DFT results

Task: estimate the vdW-DF-C09 result for a neutral vacancy on the Ir sublattice (V(Ir)) (site 1 of 3) in Ir3PtGe4 (Pm) (cell size N_atoms = 32).
Answer: electronic DOS in a window of about ±0.4 eV centered on the Fermi energy 0.321 states/eV per atom

Q: What does GGA-PBEsol give for a neutral Nb-on-Co antisite in Heusler NbCo2Al (Fm-3m) (32-atom cell)?
A: The electronic DOS in a window of about ±0.4 eV centered on the Fermi energy is 0.646 states/eV per atom, the net spin magnetic moment per cell is 11.69 μB and the max. atomic spin moment m_s is 0.935 μB.

Task: estimate the SCAN+rVV10 result for a neutral vacancy on the Pt sublattice (V(Pt)) in LaPtGe2 (P21/m) (cell size N_atoms = 32).
Answer: electronic DOS in a window of about ±0.4 eV centered on the Fermi energy 0.395 states/eV per atom

Task: estimate the r2SCAN+rVV10 result for MnFeRh4Al2 (P4/mmm).
Answer: electronic DOS in a window of about ±0.4 eV centered on the Fermi energy 0.185 states/eV per atom, spin polarization near the Fermi level 53.20 % and max. atomic spin moment m_s 3.907 μB

Q: What does HISS+SOC give for a neutral vacancy on the Sn sublattice (V(Sn)) in Sr2Zn6Sn3 (P31m) (cell size N_atoms = 33)?
A: The electronic DOS in a window of about ±0.4 eV centered on the Fermi energy is 0.235 states/eV per atom.

Task: estimate the HSE result for Zr2VAl3 (R-3m).
Answer: electronic DOS in a window of about ±0.4 eV centered on the Fermi energy 0.612 states/eV per atom

Q: What does r2SCAN+SOC give for Ge substituting for Sn in Cu3Sn2Bi (P63/mmc) (1 in 12)?
A: The electronic DOS in a window of about ±0.4 eV centered on the Fermi energy is 0.388 states/eV per atom.

Q: What does TM give for CaAgCu4 (I-4m2)?
A: The electronic DOS in a window of about ±0.4 eV centered on the Fermi energy is 0.429 states/eV per atom.